We ran r2SCAN on WS2 grown at 1100 °C (anion share 0.7) with Nb at a doping level of 10^20.51 cm⁻³ (remark: an upper limit) and found that its log10 of the compensating charge concentration in cm⁻³ is 12.